Computed values

| Crystal | Space group | System | Method | Remark | Result |
|---|---|---|---|---|---|
| fluorine incorporated in place of oxygen in the amorphous In2O3 network | - | O site originally coordinated by four In atoms at 2.12, 2.15, 2.17 and 2.47 Å | HISS | a learned potential made the glass; not checked against measurements; one site in one model; includes a lasting rearrangement of the glass | Fermi level, counted upwards from the conduction band minimum, at which the ion takes two electrons and parts into a neutral O vacancy and a distant ion (charge +1) 0.52 eV |
| β-Si3N4 | #176 | vacancy–H complex (v_Si–H_i), total spin moment of 0 μB in the +1 charge state and 1 μB in the 0 charge state, with a metastable structure in the 0 charge state | HISS | the same atoms are lower as another defect; such values missed their lab check | vertical emission energy if radiative (electron capture at charge +1) 3.19 eV; vertical photoionization energy (electron release from charge 0) 6.15 eV; vertical emission energy if radiative (hole capture at charge 0) 0.48 eV; vertical photoionization energy (hole release from charge +1) 3.43 eV |